Computed values

## RbCoAsO4 [R-3]
r2SCAN+U shifted to the HSE06 gap results
optical absorption edge at 1 μm⁻¹ (direct transitions only): 4.29 eV
calculated offset of the absorption onset above the band gap: 0.52 eV
optical absorption edge at 10 μm⁻¹ (direct transitions only): 5.64 eV
absorption coefficient at 589 nm from direct transitions: 0.00 per μm
ideal solar cell efficiency for a 0.5 μm thick absorber with direct absorption only: 0.0 %

## Cs2EuI2Cl2 [I4/mmm]
r2SCAN+rVV10 shifted to the HSE06 gap results
optical absorption edge at 1 μm⁻¹ (direct transitions only): 3.39 eV
calculated offset of the absorption onset above the band gap: 0.00 eV
optical absorption edge at 10 μm⁻¹ (direct transitions only): 3.98 eV
absorption coefficient at 589 nm from direct transitions: 0.00 per μm
ideal solar cell efficiency for a 0.5 μm thick absorber with direct absorption only: 1.5 %

## β-Y₂Si₂O₇ [#12]
r2SCAN shifted to the HSE06 gap results
optical absorption edge at 1 μm⁻¹ (direct transitions only): 7.30 eV
calculated offset of the absorption onset above the band gap: 0.70 eV
optical absorption edge at 10 μm⁻¹ (direct transitions only): 7.67 eV
absorption coefficient at 589 nm from direct transitions: 0.00 per μm
ideal solar cell efficiency for a 0.5 μm thick absorber with direct absorption only: 0.0 %

## SrB₁₂H₁₂ [#159]
r2SCAN shifted to the HSE06 gap results
optical absorption edge at 1 μm⁻¹ (direct transitions only): 7.24 eV
calculated offset of the absorption onset above the band gap: 0.13 eV
optical absorption edge at 10 μm⁻¹ (direct transitions only): 7.29 eV
absorption coefficient at 589 nm from direct transitions: 0.00 per μm
ideal solar cell efficiency for a 0.5 μm thick absorber with direct absorption only: 0.0 %

## Ba(PF6)Cl [R3m]
r2SCAN shifted to the HSE06 gap results
optical absorption edge at 1 μm⁻¹ (direct transitions only): 7.48 eV
calculated offset of the absorption onset above the band gap: 0.45 eV
optical absorption edge at 10 μm⁻¹ (direct transitions only): 7.88 eV
absorption coefficient at 589 nm from direct transitions: 0.00 per μm
ideal solar cell efficiency for a 0.5 μm thick absorber with direct absorption only: 0.0 %

## CsAg₂YBr₆ [#146]
r2SCAN+rVV10 shifted to the HSE06 gap results
optical absorption edge at 1 μm⁻¹ (direct transitions only): 4.08 eV
calculated offset of the absorption onset above the band gap: 0.89 eV
optical absorption edge at 10 μm⁻¹ (direct transitions only): 4.28 eV
absorption coefficient at 589 nm from direct transitions: 0.00 per μm
ideal solar cell efficiency for a 0.5 μm thick absorber with direct absorption only: 0.3 %

## Cs₂BaBe₂F₈ [#166]
r2SCAN shifted to the HSE06 gap results
optical absorption edge at 1 μm⁻¹ (direct transitions only): 9.53 eV
calculated offset of the absorption onset above the band gap: 0.08 eV
optical absorption edge at 10 μm⁻¹ (direct transitions only): 10.30 eV
absorption coefficient at 589 nm from direct transitions: 0.00 per μm
ideal solar cell efficiency for a 0.5 μm thick absorber with direct absorption only: 0.0 %

## RbKV2Br8 [R-3]
r2SCAN+U+rVV10 shifted to the HSE06 gap results
optical absorption edge at 1 μm⁻¹ (direct transitions only): 3.25 eV
calculated offset of the absorption onset above the band gap: 0.03 eV
optical absorption edge at 10 μm⁻¹ (direct transitions only): 3.39 eV
absorption coefficient at 589 nm from direct transitions: 0.00 per μm
ideal solar cell efficiency for a 0.5 μm thick absorber with direct absorption only: 2.2 %

## Ca4AlTi3Si4O19F [P-1]
r2SCAN shifted to the HSE06 gap results
optical absorption edge at 1 μm⁻¹ (direct transitions only): 4.85 eV
calculated offset of the absorption onset above the band gap: 0.08 eV
optical absorption edge at 10 μm⁻¹ (direct transitions only): 5.03 eV
absorption coefficient at 589 nm from direct transitions: 0.00 per μm
ideal solar cell efficiency for a 0.5 μm thick absorber with direct absorption only: 0.0 %

## Ag₂CuPdF₆ [#14]
r2SCAN shifted to the HSE06 gap results
optical absorption edge at 1 μm⁻¹ (direct transitions only): 3.48 eV
calculated offset of the absorption onset above the band gap: 0.07 eV
optical absorption edge at 10 μm⁻¹ (direct transitions only): 3.60 eV
absorption coefficient at 589 nm from direct transitions: 0.00 per μm
ideal solar cell efficiency for a 0.5 μm thick absorber with direct absorption only: 1.3 %

## SrPbO2 [P21/m]
r2SCAN+rVV10 shifted to the HSE06 gap results
optical absorption edge at 1 μm⁻¹ (direct transitions only): 3.45 eV
calculated offset of the absorption onset above the band gap: 0.27 eV
optical absorption edge at 10 μm⁻¹ (direct transitions only): 3.85 eV
absorption coefficient at 589 nm from direct transitions: 0.00 per μm
ideal solar cell efficiency for a 0.5 μm thick absorber with direct absorption only: 1.3 %

## Mg₃₀ZnCoO₃₂ [#123]
r2SCAN+U shifted to the HSE06 gap results
optical absorption edge at 1 μm⁻¹ (direct transitions only): 6.40 eV
calculated offset of the absorption onset above the band gap: 1.69 eV
optical absorption edge at 10 μm⁻¹ (direct transitions only): 6.65 eV
absorption coefficient at 589 nm from direct transitions: 0.00 per μm
ideal solar cell efficiency for a 0.5 μm thick absorber with direct absorption only: 0.0 %

## AlVO4-type AlPO₄
r2SCAN shifted to the HSE06 gap results
optical absorption edge at 1 μm⁻¹ (direct transitions only): 8.60 eV
calculated offset of the absorption onset above the band gap: 0.89 eV
optical absorption edge at 10 μm⁻¹ (direct transitions only): 9.47 eV
absorption coefficient at 589 nm from direct transitions: 0.00 per μm
ideal solar cell efficiency for a 0.5 μm thick absorber with direct absorption only: 0.0 %

## Ca2Al3O5(OH)3 [Cmce]
r2SCAN shifted to the HSE06 gap results
optical absorption edge at 1 μm⁻¹ (direct transitions only): 6.69 eV
calculated offset of the absorption onset above the band gap: 0.34 eV
optical absorption edge at 10 μm⁻¹ (direct transitions only): 7.58 eV
absorption coefficient at 589 nm from direct transitions: 0.00 per μm
ideal solar cell efficiency for a 0.5 μm thick absorber with direct absorption only: 0.0 %

## C₁₄H₃₄N₁₂O₁₂S₄ [#2]
r2SCAN+rVV10 shifted to the HSE06 gap results
optical absorption edge at 1 μm⁻¹ (direct transitions only): 5.13 eV
calculated offset of the absorption onset above the band gap: 0.00 eV
optical absorption edge at 10 μm⁻¹ (direct transitions only): 5.14 eV
absorption coefficient at 589 nm from direct transitions: 0.00 per μm
ideal solar cell efficiency for a 0.5 μm thick absorber with direct absorption only: 0.0 %

## Cs4Ca3H10 [I4/mmm]
r2SCAN shifted to the HSE06 gap results
optical absorption edge at 1 μm⁻¹ (direct transitions only): 4.10 eV
calculated offset of the absorption onset above the band gap: 0.00 eV
optical absorption edge at 10 μm⁻¹ (direct transitions only): 4.58 eV
absorption coefficient at 589 nm from direct transitions: 0.00 per μm
ideal solar cell efficiency for a 0.5 μm thick absorber with direct absorption only: 0.0 %